| Formula | Space group | System | Method | Remark | Result |
|---|---|---|---|---|---|
| monoclinic ordered HgIn₀.₅Ga₁.₅Se₄ | C2 | - | DFT (PBEsol) | - | m_h* (harmonic average over directions) 0.208 m_0; mixing energy relative to HgIn₂Se₄ and HgGa₂Se₄ in the I4̄ structure 4.565 meV per atom |
| orthorhombic HfSnO₄ | Cmmm | (010) slab, 3.4 Å thick film | DFT (PBE) | doubtful: it includes the strain energy of another functional's geometry | surface energy γ 2.0 J/m² |